First-principles data

Compound  Functional  Remark  Result
melt-quenched amorphous Al0.4Hf0.36Si0.24O1.8  r2SCAN with HSE06's shift  a learned potential made the glass  computed Tauc gap 5.95 eV; refractive index at 633 nm 1.803
melt-quenched amorphous Se-Ga-Ge (25 at.% Ga and 25 at.% Ge, balance Se)  r2SCAN with HSE06's shift  a learned potential made the glass; this method failed a lab check: Tauc gap, between like materials  computed Tauc gap 1.07 eV
melt-quenched amorphous Ti0.5Y0.5O1.75  r2SCAN with HSE06's shift  a learned potential made the glass  computed Tauc gap 4.38 eV; refractive index at 633 nm 2.170
melt-quenched amorphous Zr0.36Hf0.26Nb0.23Y0.15O2.04  r2SCAN with HSE06's shift  a learned potential made the glass  computed Tauc gap 4.46 eV; refractive index at 633 nm 2.168
amorphous Pb50Nb27Hf23 oxide  r2SCAN with HSE06's shift  a learned potential made the glass  computed Tauc gap 3.45 eV; refractive index at 633 nm 2.240
melt-quenched amorphous Ge0.38Se0.62  r2SCAN with HSE06's shift  a learned potential made the glass; this method failed a lab check: Tauc gap, between like materials  computed Tauc gap 1.29 eV
melt-quenched amorphous Ga0.5Sn0.5O1.75  r2SCAN with HSE06's shift  a learned potential made the glass  computed Tauc gap 2.59 eV; refractive index at 633 nm 2.005
melt-quenched amorphous Si0.49B0.21Na0.15Ti0.15O1.67  r2SCAN with HSE06's shift  a learned potential made the glass  computed Tauc gap 4.69 eV; refractive index at 633 nm 1.604
amorphous Si76Al16Ca8 oxide  r2SCAN with HSE06's shift  a learned potential made the glass  computed Tauc gap 7.02 eV; refractive index at 633 nm 1.519
melt-quenched amorphous aluminum lutetium zirconium oxynitride (Lu/(Al+Lu+Zr) = 0.16, Zr/(Al+Lu+Zr) = 0.08, N/(N+O) = 0.5)  r2SCAN with HSE06's shift  a learned potential made the glass  computed Tauc gap 3.93 eV; refractive index at 633 nm 2.029
melt-quenched amorphous silicon yttrium oxynitride (Y/(Si+Y) = 0.35, N/(N+O) = 0.65)  r2SCAN with HSE06's shift  a learned potential made the glass  computed Tauc gap 4.21 eV; refractive index at 633 nm 2.047
melt-quenched amorphous Ta0.89Hf0.11O2.45  r2SCAN with HSE06's shift  a learned potential made the glass  computed Tauc gap 4.71 eV; refractive index at 633 nm 2.098
amorphous Si20In12Te68  r2SCAN with HSE06's shift  a learned potential made the glass; this method failed a lab check: Tauc gap, between like materials  computed Tauc gap 0.996 eV
melt-quenched amorphous Hf0.33Ba0.31La0.3Al0.06O1.51  r2SCAN with HSE06's shift  a learned potential made the glass  computed Tauc gap 5.13 eV; refractive index at 633 nm 1.945
melt-quenched amorphous La0.73Y0.18Al0.09O1.5  r2SCAN with HSE06's shift  a learned potential made the glass  computed Tauc gap 5.05 eV; refractive index at 633 nm 2.046
amorphous Ge38As25Se37  r2SCAN with HSE06's shift  a learned potential made the glass; this method failed a lab check: Tauc gap, between like materials  computed Tauc gap 0.924 eV
melt-quenched amorphous Sn0.51Al0.38In0.11O1.76  r2SCAN with HSE06's shift  a learned potential made the glass  computed Tauc gap 2.95 eV; refractive index at 633 nm 1.943
melt-quenched amorphous In0.08As0.2Te0.26Se0.46  r2SCAN with HSE06's shift  a learned potential made the glass; this method failed a lab check: Tauc gap, between like materials  computed Tauc gap 1.07 eV
melt-quenched amorphous Si0.41Mg0.31Al0.28O1.55  r2SCAN with HSE06's shift  a learned potential made the glass  computed Tauc gap 5.87 eV; refractive index at 633 nm 1.584
melt-quenched amorphous Ta0.63Ti0.31Al0.06O2.29  r2SCAN with HSE06's shift  a learned potential made the glass  computed Tauc gap 4.46 eV; refractive index at 633 nm 2.157
melt-quenched amorphous silicon yttrium oxynitride (Y/(Si+Y) = 0.09, N/(N+O) = 0.17)  r2SCAN with HSE06's shift  a learned potential made the glass  computed Tauc gap 5.78 eV; refractive index at 633 nm 1.599
amorphous Ta74Ge26 oxide  r2SCAN with HSE06's shift  a learned potential made the glass  computed Tauc gap 4.79 eV; refractive index at 633 nm 2.018
melt-quenched amorphous Ge0.5Sb0.06Te0.44  r2SCAN with HSE06's shift  a learned potential made the glass; this method failed a lab check: Tauc gap, between like materials  computed Tauc gap 0.240 eV
amorphous Hf82La12Si6 oxide  r2SCAN with HSE06's shift  a learned potential made the glass  computed Tauc gap 5.55 eV; refractive index at 633 nm 2.051
melt-quenched amorphous hafnium aluminum silicon oxynitride (Al/(Hf+Al+Si) = 0.25, Si/(Hf+Al+Si) = 0.2, N/(N+O) = 0.28)  r2SCAN with HSE06's shift  a learned potential made the glass  computed Tauc gap 3.90 eV; refractive index at 633 nm 2.074
melt-quenched amorphous aluminum hafnium oxynitride (Hf/(Al+Hf) = 0.46, N/(N+O) = 0.21)  r2SCAN with HSE06's shift  a learned potential made the glass  computed Tauc gap 4.55 eV; refractive index at 633 nm 2.030
melt-quenched amorphous Sb0.53Te0.13Se0.34  r2SCAN with HSE06's shift  a learned potential made the glass; this method failed a lab check: Tauc gap, between like materials  computed Tauc gap 0.646 eV
melt-quenched amorphous B0.36Ca0.36Al0.28O1.32  r2SCAN with HSE06's shift  a learned potential made the glass  computed Tauc gap 6.22 eV; refractive index at 633 nm 1.641
melt-quenched amorphous Sn0.43Ge0.29In0.28O1.86  r2SCAN with HSE06's shift  a learned potential made the glass  computed Tauc gap 2.54 eV; refractive index at 633 nm 2.015
melt-quenched amorphous Ta0.38Zr0.3Hf0.18Lu0.14O2.12  r2SCAN with HSE06's shift  a learned potential made the glass  computed Tauc gap 4.84 eV; refractive index at 633 nm 2.118
amorphous La62Hf38 oxide  r2SCAN with HSE06's shift  a learned potential made the glass  computed Tauc gap 5.21 eV; refractive index at 633 nm 2.068
amorphous Ta60Hf31Sc9 oxide  r2SCAN with HSE06's shift  a learned potential made the glass  computed Tauc gap 4.80 eV; refractive index at 633 nm 2.072